Simulation summary

* AgAlGeSe2S2 (C2): TM formation energy -0.51 eV/atom
* Pt2AuCu (P4/mmm): rev-vdW-DF2 (remark: doubtful: it includes the strain energy of another functional's geometry) formation energy -0.02 eV/atom
* hexagonal CTaV₂ (P6₃/mmc, hexagonal): HSE06 formation energy -0.38 eV/atom
* tetragonal Ca₂H₅Ir (I4mm, tetragonal): r²SCAN formation energy -0.72 eV/atom
* tetragonal MoRu₂Zr₃ (P4/mmm, tetragonal): PET-OMat-S (machine-learned potential) formation energy -0.42 eV/atom
* orthorhombic Al₂As₂InN (Imm2, orthorhombic): PBEsol formation energy -0.43 eV/atom
* LaNi4Ga (Cmmm): r²SCAN formation energy -0.41 eV/atom
* orthorhombic Ge₂HfO₈Si (Pmmm, orthorhombic): r²SCAN+rVV10 formation energy -2.48 eV/atom
* MgGa2Se2Te2 (C2): HSE06 formation energy -0.75 eV/atom
* Mg3Y3IrSi2 (P-62m): optB86b-vdW formation energy -0.68 eV/atom
* ScAs3Se4Te2 (Cm): LDA (remark: doubtful: it includes the strain energy of another functional's geometry) formation energy -0.40 eV/atom
* ScLaRu2Sn2 (P4mm): MACE-MPA-0 (machine-learned potential) formation energy -0.49 eV/atom
* monoclinic Al₆As₄GaP₃ (C2/m, monoclinic): PET-OMat-S (machine-learned potential) formation energy -0.22 eV/atom
* monoclinic HgO₆Zn₅ (C2/m, monoclinic): optB88-vdW (remark: doubtful: it includes the strain energy of another functional's geometry) formation energy -1.27 eV/atom
* monoclinic InLaSSe (Pm, monoclinic): PBEsol formation energy -1.41 eV/atom
* monoclinic GaIn₅P₂Sb₄ (Cm, monoclinic): r²SCAN+D3(BJ) formation energy -0.22 eV/atom
* orthorhombic AgCu (Pmmn, orthorhombic): LDA formation energy 0.15 eV/atom
* LaAsO4 (I41/a): rMS-RPBEl formation energy -2.24 eV/atom; vs lab value: LaAsO4 (P21/c): formation enthalpy = -1556.9 kJ/mol (298 K)
* monoclinic Cd₂PbSeSnTe₃ (Pm, monoclinic): PBEsol formation energy -0.32 eV/atom
* AgC2Se2O6F6 (P-1): r²SCAN+D3(BJ) formation energy -0.99 eV/atom
* rhombohedral AlGaSb₅Y₃ (R3m, rhombohedral): MS0 (remark: doubtful: it includes the strain energy of another functional's geometry) formation energy -0.39 eV/atom
* cubic RhSr₂ (Fm-3m, cubic): r²SCAN formation energy -0.12 eV/atom
* hexagonal N₂SbSc₄Te (P-6m2, hexagonal): HSE06 (remark: doubtful: it includes the strain energy of another functional's geometry) formation energy -1.40 eV/atom
* tetragonal Cu₂NiSc₃ (P4/mmm, tetragonal): optB88-vdW formation energy -0.41 eV/atom